Within PBEsol, trigonal SnHgS2 [P-3m1] is found to have a volume of 25.1 A^3/atom. A 2D sheet of monoclinic HfSnSSe3 [Pm] (thickness of 2 layers) was studied in HSE06+D3(BJ), where its calculated smallest direct gap equals 1.355 eV. A neutral palladium monovacancy (next to 8 Pd and 4 Ti) in triclinic Ti2Pd5 [P-1] (28-atom host supercell) was studied in r2SCAN, where its average nearest-neighbor outward relaxation at the defect site equals -0.041 Å and its largest atomic shift in the host crystal equals 0.151 Å. A zinc-on-aluminum substitution in orthorhombic Ti3Cu4Al [Pmm2] (substitution level 1/4) was studied in r2SCAN, where its electronic density of states near the Fermi level (within about 0.4 eV) equals 0.664 states/eV per atom. Within r2SCAN+SOC, a palladium-on-platinum substitution (site 1 of 2) in rhombohedral Pt4Cu3 [R3] (substitution level 1/16) (remark: doubtful: it includes the strain energy of another functional's geometry) is found to have a ΔE_sub of 0.04 eV. Within r2SCAN, the cubic K3WS4 (001) surface [I-43m] (7.6 Å thick film) is found to have a vacuum work function of 3.14 eV. the cubic K2IrBr6 (111) surface (11.7 Å thick film) was studied in HISS+SOC, where its electronic density of states near the Fermi level (within about 0.2 eV) equals 0.525 states/eV per atom. Au substituting for Cu in Zr4CuAs [P4/mcc] (1 in 4) was studied in GAM (remark: doubtful: it includes the strain energy of another functional's geometry), where its ΔE_sub equals -0.39 eV.